Computed values

Within PET-MAD-S 1.6 (machine-learned potential), SrAuSeF in P4/nmm is found to have a minimum optical phonon frequency ω_min at the Γ point (imaginary modes negative) of -69.03 cm-1. Within HSE06+D3(BJ), C2H8N4O3 in P21/c (under 1 GPa) is found to have a computed minimum direct energy gap of 7.043 eV. Within r2SCAN+D3(BJ), Mg3LuSc2N3O3 in C2/m is found to have a V/N of 10.9 Å3/atom. Within DFT-HSE06, MnFeGe in Pmmn (+2.4% (001) biaxial strain) is found to have a computed Eg of 0.00 eV.